Simulation summary

bare (110) face of tungsten, tricarbonyl(trimethylenemethane)ruthenium adsorbed on a full inhibitor layer of butanal (bound by butanal → C4H7O* + ½ H2; 4.0 per nm²), less one molecule per cell,, supercell area of 1.48 nm² | transition-state theory on rev-vdW-DF2//r2SCAN+rVV10 (remark: not checked against measurements; it binds more strongly between the inhibitors; with estimated vibrations) | log10 of the rate coefficient for molecular desorption in s⁻¹ at 150 °C: 8.9 | log10 of the rate coefficient for molecular desorption in s⁻¹ at 250 °C: 11.1 | log10 of the rate coefficient for molecular desorption in s⁻¹ at 350 °C: 12.5
bare (111) face of copper, reaction [C6H3N3]H* + RuO4 → [C6H3N3]ORuO2(OH)* at a full inhibitor layer of benzotriazole (bound by benzotriazole → C6H4N3* + ½ H2; 4.7 per nm²), 10 Pa gas pressure, 1.48 nm² cell | transition-state theory on optB88-vdW//r2SCAN+rVV10 (remark: not checked against measurements; from a constrained structure, not a true saddle; the adsorbed precursor is ionized, so this holds only at about one per cell; with estimated vibrations) | lg(r_net / s⁻¹) per site, competing pathways excluded, T = 150 °C: -1.0 | lg(r_net / s⁻¹) per site, competing pathways excluded, T = 250 °C: -0.8 | lg(r_net / s⁻¹) per site, competing pathways excluded, T = 350 °C: -0.7
hydroxylated monoclinic ZrO2(-111), with 4.5 bridging OH per nm², carrying the product of O-H* + Ru(cymene)(chd) → O-Ru(cymene)(chd·H)*, reaction Ru(cymene)(chd·H)* + H2 → RuH(cymene)* + chd·H2, 1.33 nm² cell | r2SCAN+rVV10 (remark: not checked against measurements) | ΔE, separated reactants → adsorbed products: 0.30 eV | net reaction energy with reactants and products at infinite separation: 1.40 eV | desorption energy of the gaseous by-product: 1.10 eV
(111) face of TiN with a complete fluorine adlayer in the bulk-continuation nitrogen sites, MoOCl4 adsorbed, supercell area of 0.93 nm² | transition-state theory on rev-vdW-DF2//r2SCAN+rVV10 (remark: not checked against measurements; includes a rearrangement of the surface) | log10 of the rate coefficient for molecular desorption in s⁻¹ at 150 °C: 12.9
bare W-terminated WC(0001), tetrakis(dimethylamido)hafnium adsorbed on a full inhibitor layer of (dimethylamino)trimethylsilane (bound by SiMe3(NMe2) → SiC4H12N* + CH3*; 1.1 per nm²), supercell area of 0.88 nm² | transition-state theory on optB88-vdW//r2SCAN+rVV10 (remark: not checked against measurements; with estimated vibrations) | activation energy for molecular desorption from the Arrhenius equation at 250 °C: 1.10 eV | log10 of the rate coefficient for molecular desorption in s⁻¹ at 150 °C: 5.9 | log10 of the rate coefficient for molecular desorption in s⁻¹ at 250 °C: 8.5 | log10 of the rate coefficient for molecular desorption in s⁻¹ at 350 °C: 10.2
a-SiO2 with a surface OH coverage of 4.1 per nm², reaction [C6H5O3P]H* + HfCl4 → [C6H5O3P]HfCl3* + HCl at a full inhibitor layer of phenylphosphonic acid (bound by PhPO3H2 + OH* → PC6H6O3* + H2O; 3.4 per nm²), less one molecule per cell,, 10 Pa gas pressure, 1.45 nm² cell | transition-state theory on r2SCAN+rVV10 (remark: not checked against measurements; from a constrained structure, not a true saddle; one patch of a glass that a learned potential made; the constraint may raise the top; the products lie above the transition state; the slab has a lower form; with estimated vibrations) | lg(r_net / s⁻¹) per site, competing pathways excluded, T = 150 °C: 4.2 | lg(r_net / s⁻¹) per site, competing pathways excluded, T = 250 °C: 4.1 | lg(r_net / s⁻¹) per site, competing pathways excluded, T = 350 °C: 4.1
bare Ru(0001), reaction Al(iBu)3 → Al(iBu)2* + iBu* (Al(iBu)3 = triisobutylaluminium) at a full inhibitor layer of aniline (bound by aniline → C6H6N* + ½ H2; 1.9 per nm²), less one molecule per cell,, 1.57 nm² cell | optB88-vdW//r2SCAN+rVV10 (remark: not checked against measurements) | ΔE, separated reactants → adsorbed products: -2.55 eV
bare (111) face of platinum, bis(2,4-dimethylpentadienyl)ruthenium adsorbed, 10 Pa gas pressure, 1.07 nm² cell | transition-state theory on rev-vdW-DF2//r2SCAN+rVV10 (remark: this method missed its lab check on desorption; its electronic state is in doubt; the adsorbed molecule has a nearly broken bond) | log10 of the equilibrium fractional coverage by the intact molecule at 250 °C, ignoring reactions: 0.0
GaN(0001) fully covered by OH and H2O in a 3:1 ratio, one per top Ga site, MoO2Cl2 adsorbed, supercell area of 1.05 nm² | transition-state theory on r2SCAN+rVV10 (remark: not checked against measurements; includes a rearrangement of the surface; the polar slab has an unscreened field; the slab has a lower form) | activation energy for molecular desorption from the Arrhenius equation at 250 °C: 1.58 eV | log10(A_des / s⁻¹) for molecular desorption at 250 °C: 19.6 | log10 of the rate coefficient for molecular desorption in s⁻¹ at 150 °C: 0.8 | log10 of the rate coefficient for molecular desorption in s⁻¹ at 250 °C: 4.4 | log10 of the rate coefficient for molecular desorption in s⁻¹ at 350 °C: 6.9 | log10 of the rate coefficient for molecular desorption in s⁻¹ at 450 °C: 8.6
a-InGaZnO4 with a surface OH coverage of 6.9 per nm², reaction O-H* + Hf(NEtMe)4 → O-Hf(NEtMe)3* + HNEtMe (Hf(NEtMe)4 = tetrakis(ethylmethylamido)hafnium), 10 Pa gas pressure, 2.33 nm² cell | transition-state theory on optB88-vdW//r2SCAN+rVV10 (remark: not checked against measurements; one patch of a glass that a learned potential made; other bonds change too; the slab has a lower form) | EA (Arrhenius) for volatile product desorption at 250 °C: 0.99 eV | lg(k_des/s⁻¹) for gaseous product desorption, T = 250 °C: 8.7
a-HfO2 (F coverage: 6.7 nm⁻²), bis(ethylcyclopentadienyl)ruthenium adsorbed on a full inhibitor layer of aniline (bound by aniline → aniline*; 3.3 per nm²), supercell area of 1.19 nm² | r2SCAN+rVV10 (remark: not checked against measurements; one patch of a glass that a learned potential made; the slab has a lower form) | adsorption energy for molecular (undissociated) adsorption, negative if favorable: -0.85 eV
hydroxylated rutile SnO2(110) (4.7 terminal and 4.7 bridging OH per nm²), MoO2Cl2 adsorbed on a full inhibitor layer of (dimethylamino)trimethylsilane (bound by SiMe3(NMe2) + H* → SiC3H9* + C2H7N; 2.3 per nm²), less one molecule per cell,, supercell area of 1.29 nm² | transition-state theory on rev-vdW-DF2//r2SCAN+rVV10 (remark: not checked against measurements; sensitive to the slab's thickness; with estimated vibrations) | log10 of the rate coefficient for molecular desorption in s⁻¹ at 250 °C: 12.0
Ge(100)-(2×1), with one H on each dimer atom, reaction Ge-H* + SiCl4 → Ge-Cl* + SiHCl3, 1.28 nm² cell, gas at 10 Pa | transition-state theory on ωB97M-V//r2SCAN+rVV10 (remark: r2SCAN+rVV10 missed its lab check on sticking probabilities) | lg(r_net / s⁻¹) per site, competing pathways excluded, T = 150 °C: -15.3 | lg(r_net / s⁻¹) per site, competing pathways excluded, T = 250 °C: -12.3 | lg(r_net / s⁻¹) per site, competing pathways excluded, T = 350 °C: -10.2 | lg(r_net / s⁻¹) per site, competing pathways excluded, T = 450 °C: -8.7
β-Si3N4(0001) with 6.0 OH and 6.0 NH per nm², carrying the product of O-H* + MoCp2H2 → O-MoH(C5H5)2* + H2, reaction MoH(C5H5)2* + H2 → MoH2(C5H5)2* + H* (with that H on an atom that held the fragment, and then MoC10H12 leaves to the gas), 1.50 nm² cell | optB88-vdW//r2SCAN+rVV10 (remark: not checked against measurements; the slab has a lower form) | ETS − EIS, with the adsorbed state as initial state (IS): 1.38 eV | transition-state energy relative to the separated reactants: 1.27 eV | ΔE, separated reactants → adsorbed products: -0.21 eV | net reaction energy with reactants and products at infinite separation: 0.80 eV | desorption energy of the gaseous by-product: 1.02 eV
Si(100)-(2×1), with one H on each dimer atom, reaction Si-H* + Mo(NtBu)2(NMe2)2 → Si-Mo(NtBu)2(NMe2)* + HNMe2 (Mo(NtBu)2(NMe2)2 = bis(tert-butylimido)bis(dimethylamido)molybdenum), 2.36 nm² cell | rev-vdW-DF2//r2SCAN+rVV10 (remark: not checked against measurements) | net reaction energy with reactants and products at infinite separation: -0.42 eV
bare C54-phase TiSi2(001), reaction Hf(MeCp)2Me2 → Hf(MeCp)2Me* + Me* (Hf(MeCp)2Me2 = dimethylbis(methylcyclopentadienyl)hafnium), 10 Pa gas pressure, 1.57 nm² cell | transition-state theory on rev-vdW-DF2//r2SCAN+rVV10 (remark: this method missed its lab check on sticking probabilities; its electronic state is in doubt; other bonds change too; the saddle may be that of another motion; the slab has a lower form) | log10 of the rate constant of the reverse reaction in s⁻¹ at 250 °C: 4.4
bare (0001) face of cobalt, reaction [C2H3O2]* + CoCp2 → C5H5* + [C2H3O2]Co(C5H5)* (CoCp2 = bis(cyclopentadienyl)cobalt) at a full inhibitor layer of acetic acid (bound by AcOH → C2H3O2* + ½ H2; 6.8 per nm²), less one molecule per cell,, supercell area of 1.47 nm² | r2SCAN+rVV10 (remark: not checked against measurements; an unconfirmed saddle) | transition-state energy relative to the separated reactants: 0.56 eV
hydroxylated hexagonal La2O3(0001), with 10.0 OH per nm², reaction O-H* + RuO4 → O-RuO3(OH)*, 1.20 nm² cell | r2SCAN+rVV10 (remark: the slab has a lower form; the surface has many forms, and lower ones may exist) | Bader charge on the reacting Ru atom in the transition state: 2.42 e
a-Al2O3 with a surface OH coverage of 7.2 per nm², reaction C4H7O2* + H2 → nPrCOOH + H* at a full inhibitor layer of butanoic acid (bound by nPrCOOH + OH* → C4H7O2* + H2O; 4.5 per nm²), 10 Pa gas pressure, 1.11 nm² cell | transition-state theory on ωB97M-V//r2SCAN+rVV10 (remark: r2SCAN+rVV10 missed its lab check on layers' densities and losses; one patch of a glass that a learned potential made; the reference surface relaxed to a lower form; the slab has a lower form) | EA (Arrhenius) for volatile product desorption at 250 °C: 0.77 eV | lg(k_des/s⁻¹) for gaseous product desorption, T = 250 °C: 9.8
OH-terminated a-MoO3 (4.1 OH/nm²) as a model for molybdenum native oxide, reaction [C4H10O3P]* + Ru(tmm)(CO)3 → [C4H10O3P]Ru(tmm)(CO)2* + CO (Ru(tmm)(CO)3 = tricarbonyl(trimethylenemethane)ruthenium) at a full inhibitor layer of butylphosphonic acid (bound by BuPO3H2 + OH* → PC4H10O3* + H2O; 3.4 per nm²), less one molecule per cell,, supercell area of 1.46 nm² | HSE06-D3(BJ)//r2SCAN+rVV10 (remark: not checked against measurements; its electronic state is in doubt; may be too low, as electrons probably enter the slab's coarsely sampled conduction band; one patch of a glass that a learned potential made; the reference layer relaxed to a lower form) | ΔE, separated reactants → adsorbed products: 0.70 eV | net reaction energy with reactants and products at infinite separation: 1.02 eV
OH-terminated wz-CoO(0001), 5.7 bridge-bonded OH per nm², a model for cobalt's native oxide, reaction Mo(PhEt)2 → C16H19Mo* + H* (by C-H scission; Mo(PhEt)2 = bis(ethylbenzene)molybdenum), 10 Pa gas pressure, 1.40 nm² cell | transition-state theory on r2SCAN+rVV10 (remark: this method missed its lab check on sticking probabilities; a lower path may exist; a spin crossing wasn't calculated; a structure isn't fully relaxed; the product can fall back, so it assumes a further step that takes 1 s; with estimated vibrations) | lg(r_net / s⁻¹) per site, competing pathways excluded, T = 150 °C: -20.3 | lg(r_net / s⁻¹) per site, competing pathways excluded, T = 250 °C: -19.1 | lg(r_net / s⁻¹) per site, competing pathways excluded, T = 350 °C: -18.3 | lg(r_net / s⁻¹) per site, competing pathways excluded, T = 450 °C: -17.6
bare Ru(0001) versus 4H-SiC(0001), with one OH on each top Si atom, initial uptake of bis(cyclopentadienyl)ruthenium with no inhibitor, at 10 Pa precursor | transition-state theory on optB88-vdW//r2SCAN+rVV10 (no better than guessing on published processes) (remark: r2SCAN+rVV10 missed its lab check on sticking probabilities; first steps on ideal surfaces, not a film's selectivity; this approach missed its lab check on selectivity; uptake on Ru(0001) may be too high; uptake on hydroxylated SiC may be too low) | lg of the uptake rate on Ru(0001) relative to that on hydroxylated SiC, at 150 °C: 29.5 | lg of the uptake rate on Ru(0001) relative to that on hydroxylated SiC, at 250 °C: 24.6 | lg of the uptake rate on Ru(0001) relative to that on hydroxylated SiC, at 350 °C: 21.3
H-Ge(100) (2×1, singly terminated dimer atoms) relative to a-SiO2 at a surface OH coverage of 4.1 nm⁻², initial uptake of RuO4 with no inhibitor, at 10 Pa precursor | transition-state theory on rev-vdW-DF2//r2SCAN+rVV10 (no better than guessing on published processes) (remark: this method missed its lab check on sticking probabilities; first steps on ideal surfaces, not a film's selectivity; one patch of a glass that a learned potential made; the limits are for a further step that takes 1 s or no time; the slab has a lower form; this approach missed its lab check on selectivity) | log10 relative uptake rate (H-terminated Ge vs. SiO2, 150 °C, lower limit): 12.2 | log10 relative uptake rate (H-terminated Ge vs. SiO2, 250 °C, lower limit): 10.5 | log10 relative uptake rate (H-terminated Ge vs. SiO2, 350 °C, lower limit): 9.2 | log10 uptake rate ratio (H-terminated Ge/SiO2, 150 °C, upper bound): 24.6 | log10 uptake rate ratio (H-terminated Ge/SiO2, 250 °C, upper bound): 22.9 | log10 uptake rate ratio (H-terminated Ge/SiO2, 350 °C, upper bound): 21.5
amorphous TiO2 with adsorbed O-Ru(C6H6)(chd·H)* (OH density 4.1 per nm²) from the addition of Ru(C6H6)(chd) to O-H* with no gas-phase byproduct, reaction Ru(C6H6)(chd·H)* + H2 → RuH(C6H6)* + chd·H2, 10 Pa gas pressure, 1.46 nm² cell | transition-state theory on HSE06-D3(BJ)//r2SCAN+rVV10 (remark: not checked against measurements; a lower path may exist; one patch of a glass that a learned potential made) | Arrhenius activation energy of the reaction from the adsorbed state at 250 °C: 1.07 eV | log10 of the surface reaction rate constant relative to the adsorbed state, k in s⁻¹, T = 250 °C: 2.7 | log10 of the rate constant of the reverse reaction in s⁻¹ at 250 °C: 7.5 | log10 of the reaction probability per surface collision at 250 °C: -9.9
amorphous WO3 with 4.1 OH per nm² (a model of tungsten's native oxide), carrying the product of MoO2(acac)2 → MoO2(acac)* + acac*, reaction MoO2(acac)* + H2 → (MoO2(acac)·H2)* (with its H-H bond parted), supercell area of 1.46 nm² | HSE06-D3(BJ)//r2SCAN+rVV10 (remark: not checked against measurements; one patch of a glass that a learned potential made; other bonds change too; the path was followed in a higher electronic state; the precursor's own reaction is doubtful) | ΔE, separated reactants → adsorbed products: -0.86 eV
OH-terminated disordered RuO2 layer on Ru(0001) at 3.8 OH/nm², modelling native ruthenium oxide, 3-hexyne adsorbed, supercell area of 1.57 nm² | transition-state theory on optB88-vdW//r2SCAN+rVV10 (remark: not checked against measurements; its electronic state is in doubt; one patch of a glass that a learned potential made) | activation energy for molecular desorption from the Arrhenius equation at 250 °C: 1.14 eV | log10 of the rate coefficient for molecular desorption in s⁻¹ at 150 °C: 5.3 | log10 of the rate coefficient for molecular desorption in s⁻¹ at 250 °C: 7.9 | log10 of the rate coefficient for molecular desorption in s⁻¹ at 350 °C: 9.7 | log10 of the rate coefficient for molecular desorption in s⁻¹ at 450 °C: 10.9